{"formula": "CaAgPO4", "sg": "I-4, tetragonal", "xc": "r²SCAN", "bulk modulus [GPa]": 60}
{"formula": "AcAgOS", "sg": "P4/nmm, tetragonal", "xc": "GGA-PBEsol", "bulk modulus [GPa]": 80}
{"formula": "TiAuIn2", "sg": "P4/mmm, tetragonal", "xc": "GGA-PBEsol", "bulk modulus [GPa]": 113}
{"formula": "Zr3Mo3C4", "sg": "C2", "xc": "PET-OMAD-S (machine-learned potential)", "bulk modulus [GPa]": 223}
{"formula": "Sc4As3Se", "sg": "Cmmm, orthorhombic", "xc": "PET-MAD-S 1.6 (machine-learned potential)", "bulk modulus [GPa]": 83}
{"formula": "AlBNP", "sg": "Pmc2_1, orthorhombic", "xc": "GGA-PBEsol", "bulk modulus [GPa]": 168}
{"formula": "Ba4Zn3CdSn4", "sg": "Imm2, orthorhombic", "xc": "MACE-MPA-0 (machine-learned potential)", "bulk modulus [GPa]": 32}
{"formula": "Cs6Au2IBr3", "sg": "C2, monoclinic", "xc": "GGA-PBEsol", "bulk modulus [GPa]": 11}
{"formula": "MgSnF6", "sg": "Fm-3m", "xc": "GGA-PBEsol", "bulk modulus [GPa]": 76}
{"formula": "K2NaTlI4", "sg": "P2/m, monoclinic", "xc": "GGA-PBEsol", "bulk modulus [GPa]": 15}
{"formula": "TaNbCS2", "sg": "C2/m, monoclinic", "xc": "rVV10", "bulk modulus [GPa]": 74}
{"formula": "Cu3TaSe2Te2", "sg": "Cmm2, orthorhombic", "xc": "GGA-PBEsol", "bulk modulus [GPa]": 38}
{"formula": "TiV2Mo", "sg": "Fm-3m, cubic", "xc": "GGA-PBEsol", "bulk modulus [GPa]": 192}
{"formula": "Ag3PSe4", "sg": "P-43m", "xc": "PET-OMAD-S (machine-learned potential)", "bulk modulus [GPa]": 56}
{"formula": "Zr2SSe2Te", "sg": "Cm, monoclinic", "xc": "HSE06+D3(BJ)", "bulk modulus [GPa]": 39}
{"formula": "ScBiS2", "sg": "P1", "xc": "r²SCAN", "bulk modulus [GPa]": 43}